Simulation summary

According to r2SCAN+rVV10, BiYSr (space group No. 139) has a mean Bader charge (Sr) of 1.32 e, a mean Bader charge (Y) of 0.75 e and a mean Bader charge (Bi) of -2.07 e. At the r²SCAN level, GaNiCoSc2 (space group No. 44) shows a volume of 15.6 Å³ per atom. At the r2SCAN+U level, EuCmZrVO6 (space group Cm) shows a site moments (Eu) of 6.53 μB, a site moments (Cm) of -6.35 μB and a site moments (V) of 1.65 μB. According to r2SCAN+rVV10, Ra3PuSe7 (space group Imm2) has a sizes of spin moments (with spin-orbit coupling, Pu) of 4.04 μB. At the r²SCAN level, CaSi6N8 (space group No. 44) shows a gap slope with pressure of -14.6 meV/GPa, a theoretical gap slope with log volume of 1.87 eV, a theoretical least direct gap slope with log volume of 1.65 eV and a hydrostatic bulk modulus of 128 GPa. At the r²SCAN level, Fe3CoNi6 (space group P21/m) shows a field gradient Vzz (Co) of 0.85 ×10²¹ V/m², a field gradient's asymmetry (Co) of 0.53, a quadrupole coupling size (Co) of 8.60 MHz and a highest NQR line (Co) of 1.79 MHz. According to r²SCAN, CuNb2Sb3 (space group No. 115) has a nearest neighbours (Cu–Sb) of 2.66 Å and a nearest neighbours (Nb–Sb) of 2.86 Å. According to r²SCAN, Ca3CdN (space group Pm-3m) has an energy above hull of 7 meV/atom, a cohesive energy of 3.11 eV/atom and a density of 3.43 g/cm³. At the r2SCAN+rVV10 level, U2NaSe6 (space group No. 71) shows a states at the Fermi level of 0.12 per eV per atom. At the r²SCAN level, BaSr2B2O6 (space group No. 12) shows an elastic constant (C11) of 147 GPa, an elastic constant (C12) of 23.9 GPa, an elastic constant (C13) of 26.8 GPa, an elastic constant (C22) of 157 GPa, an elastic constant (C23) of 39.3 GPa and an elastic constant (C33) of 44.8 GPa. According to r²SCAN, SrCaAgGa (space group Amm2) has a wavelength (dip in reflectance) of 410 nm and a reflectance (dip in reflectance) of 46 %. According to r2SCAN+rVV10, Tl4N2Br5 (space group No. 12) has an interband ε2 (0.5 eV) of 13, an interband ε2 (0.75 eV) of 3.6, an interband ε2 (1 eV) of 1.3, an interband ε2 (1.25 eV) of 2.2, an interband ε2 (1.5 eV) of 2.0 and an interband ε2 (2 eV) of 1.9. According to r²SCAN, Y2RuPd (space group P4/mmm) has a permittivity at 633 nm (ε1) of -3.6 and a permittivity at 633 nm (ε2) of 16. According to r²SCAN, Nb5Ti (space group No. 65) has a volume of 17.9 Å³ per atom. According to r²SCAN, Cr5S4 (space group I4/m) has a density of 4.35 g/cm³. At the r²SCAN level, GaCu2SeS2 (space group No. 9) shows a field gradient Vzz (Ga) of -2.51 ×10²¹ V/m², a field gradient's asymmetry (Ga) of 0.69, a quadrupole coupling size (Ga) of 10.4 MHz, a highest NQR line (Ga) of 5.60 MHz, a field gradient Vzz (Se) of 11.9 ×10²¹ V/m² and a field gradient's asymmetry (Se) of 0.52. At the r²SCAN level, Y4NiGe8 (space group Pmm2) shows a shear modulus of 53.0 GPa, a Young's modulus of 131 GPa, a Poisson ratio of 0.24, a density of 6.28 g/cm³, a hydrostatic bulk modulus of 82.7 GPa and a universal anisotropy index of 0.53. According to r²SCAN, Mn8La21C12Sb7 (space group No. 225) has an energy of formation of -0.70 eV per atom. According to r²SCAN, TiCrNaS4 (space group No. 8) has a mean Bader basin volume (Na) of 9.9 Å³, a mean Bader basin volume (Cr) of 9.5 Å³, a mean Bader basin volume (Ti) of 8.7 Å³ and a mean Bader basin volume (S) of 28.0 Å³. At the r2SCAN+rVV10 level, HgKCsBr4 (space group No. 11) shows an energy of formation of -1.40 eV per atom. According to r²SCAN, GaPt8Pd2 (space group No. 12) has a unscreened plasma energy of free electrons of 3.65 eV, a least unscreened plasma energy over polarisations of 3.32 eV, a plasmonic quality −ε1/ε2 at 633 nm of 0.73, a sunlight absorbed by an opaque piece of 25 %, a daylight through a 10 nm film of 17 % and a width of hyperbolic range of 0.00 eV. At the r²SCAN level, Cu2MgY2 (space group No. 127) shows a field gradient Vzz (Y) of -2.72 ×10²¹ V/m², a field gradient's asymmetry (Y) of 0.56, a field gradient Vzz (Mg) of 1.15 ×10²¹ V/m², a field gradient's asymmetry (Mg) of 0.00, a quadrupole coupling size (Mg) of 5.54 MHz and a highest NQR line (Mg) of 1.66 MHz. According to HSE06, AgInSiSe4 (space group I-4) has a theoretical band gap of 2.26 eV. At the r²SCAN level, Ga3Ni2Y (space group No. 63) shows an electrons per atom (filled shells, Y 4d) of 2.1, a band centre from the Fermi level (filled shells, Y 4d) of -2.49 eV, an electrons per atom (filled shells, Ni 3d) of 8.9, a band centre from the Fermi level (filled shells, Ni 3d) of -2.22 eV, an electrons per atom (filled shells, Ga 4s) of 1.1 and a band centre from the Fermi level (filled shells, Ga 4s) of -7.26 eV.